DFT results

AgBi4Li3O8Se4Zr2 in C222
functional: PBEsol
remark: doubtful: the cell and its end members may not have kept one structure
alloy formation enthalpy from the I4/mmm parent compounds Li2Bi2ZrO4Se2 and Ag2Bi2ZrO4Se2: -1.777 meV/atom

AgBi2LiO4Se2Zr in I-4m2
functional: MACE-MPA-0 (machine-learned potential)
alloy formation enthalpy from the I4/mmm parent compounds Li2Bi2ZrO4Se2 and Ag2Bi2ZrO4Se2: -3.237 meV/atom

Ag3Bi4LiO8Se4Zr2 in C222
functional: MACE-MPA-0 (machine-learned potential)
remark: doubtful: the cell and its end members may not have kept one structure
alloy formation enthalpy from the I4/mmm parent compounds Li2Bi2ZrO4Se2 and Ag2Bi2ZrO4Se2: 0.410 meV/atom